Simulation summary

PbFe2HfO6 (Amm2), point defect O_i^0, 30-atom cell, from the pure elements / DFT-PBEsol (remark: not the ground state) / formation energy 0.49 eV
BaNiGe (Pnma), point defect Si_Ge, 1 in 8 / vdW-DF2 / density of states within about 0.4 eV of the Fermi energy 0.625 states/eV per atom
BaO8Cl2 (Fddd), neutral H interstitial, 44-atom cell / DFT-r2SCAN / computed max. energy gap near E_F 4.215 eV / computed E_gap (HOMO-LUMO) 1.575 eV
SrPd4Si (Pmma), point defect V_Si^0, 24-atom cell, from the pure elements / PET-OMat-S (machine-learned potential) / formation energy 2.22 eV
Rb<sub>2</sub>KNbO<sub>4</sub> (I-42m, no. 121), neutral antisite Rb on the K sublattice, calculated in a cell of 32 atoms / DFT-r2SCAN / mean outward NN displacement Δr around the defect 0.048 Å / maximum change in position of a host atom 0.073 Å
cubic ZrV2O7 (Pa-3), point defect Lu_Zr, 1 in 4 / DFT-r2SCAN / energy of substitution 2.66 eV
ordered AlP0.6As0.4 (C2), (100) slab, 17.6 Å film / HLE17 / electron affinity 5.24 eV
HfNiGa (P-62m), Zn substituting for Ga, 1 in 9 / DFT-PBEsol / density of states within about 0.4 eV of the Fermi energy 0.450 states/eV per atom
ZnAs2F12 (P-1), sheet, 1 layer / DFT-r2SCAN / electron affinity 5.96 eV
Ag2Cu3In (Cm), (010) slab, 4.6 Å film / DFT (LDA) / computed band gap 0.00 eV
chalcopyrite ZnSnSb2 / LDA+U (remark: doubtful: the k-points may have missed a band edge, or a crossing of bands) / computed E_gap (HOMO-LUMO) 0.017 eV
LaScPt2Ge2 (P-3m1), (10-10) slab, 11.3 Å film / DFT-r2SCAN (remark: doubtful: it includes the strain energy of another functional's geometry) / surface energy per unit area 1.73 J/m²
ordered Mg0.25Zn0.25Cd0.25Hg0.25Te (I-4) / SCAN+rVV10 / E_f -0.49 eV atom⁻¹
Ti5Cu (Cmmm), (100) slab, 6.0 Å film / DFT-PBEsol / surface energy per unit area 1.97 J/m²
Ti4Zr2C5 (R-3m), point defect Zr_Ti^0 (site 1 of 2), 33-atom cell, from the pure elements / DFT-r2SCAN / formation energy 0.46 eV
BeZnTe2 (P3m1), (11-20) slab, 4.1 Å film / DFT-PBEsol / ionization energy 5.80 eV
RhCo3 (R-3m) / DFT-PBEsol / cell parameter a 2.547 Å / unit-cell edge length c 48.86 Å
ZrTiAg, film, in (101) orientation,, about 10 Å thick, with Zn for the outermost Ag / optB88-vdW / density of states within about 0.2 eV of the Fermi energy 1.187 states/eV per atom / spin polarisation near the Fermi level 3.91 % / maximum site-projected spin moment 0.637 Bohr magnetons
HfAgZn (P4/nmm) / DFT-r2SCAN / cell parameter a 3.145 Å / unit-cell edge length c 10.75 Å / volumetric mass density 10.98 g/cm³ / mean NN distance 2.762 Å / min. internuclear distance 2.681 Å
Ag9Al2Sn (P4/mmm), point defect V_Ag^0 (site 2 of 4), 24-atom cell / WC / density of states within about 0.4 eV of the Fermi energy 0.318 states/eV per atom
SrIrIn2, film, in (001) orientation,, about 8 Å thick, with Al for the outermost In / DFT-PBEsol (remark: doubtful) / E_vac − E_F 3.77 eV
Mg8La (I4/mmm), (110) slab, 20.3 Å film / DFT (LDA) / E_vac − E_F 3.51 eV
ScZn2Ga2 (I4/mmm), Al substituting for Ga, 1 in 10 / DFT-HSE06 / density of states within about 0.4 eV of the Fermi energy 0.202 states/eV per atom
Fe4Co3Ni (R-3m), point defect V_Ni^0, 32-atom cell / PBEsol+DMFT / highest long-lived on-site d-electron moment in the paramagnetic (PM) phase 2.507 Bohr magnetons / max. instantaneous d moment 2.747 Bohr magnetons
PtTe2, point defect Sn_Pt in a sheet, 1 in 12 / PET-OMat-S (machine-learned potential) / energy of substitution 0.56 eV
NbO (Pm-3m), point defect H_O, 1 in 12 / DFT-HSE06 / density of states within about 0.4 eV of the Fermi energy 0.243 states/eV per atom
K2TlBr3 (Immm), (100) surface, 9.3 Å film / SCAN+rVV10 / electron affinity 1.60 eV
Ti8C5O3 (R-3m), neutral O vacancy, 32-atom cell, from the pure elements / DFT-HSE06 (remark: doubtful: it includes the strain energy of another functional's geometry) / formation energy 4.51 eV
Ru2PtAl3 (Cmmm) / DFT-HSE06 / computed band gap 0.00 eV
Cs3HSe2O8 phase III, point defect P_O (site 2 of 3), 3.12% P / DFT-HSE06 / cell parameter a 11.24 Å / lattice parameter b 6.379 Å / unit-cell edge length c 8.921 Å / average distance from the dopant site to its nearest neighbor 1.434 Å / relative change in volume per atom 1.084 %
YSc2O4 (Cmcm), point defect Sc_Y^0, 42-atom cell / DFT-PBEsol / density of states within about 0.4 eV of the Fermi energy 0.263 states/eV per atom
ZrCrB (P4/nmm) / DFT-HSE06 (remark: doubtful: it includes the strain energy of another functional's geometry) / E_f -0.17 eV atom⁻¹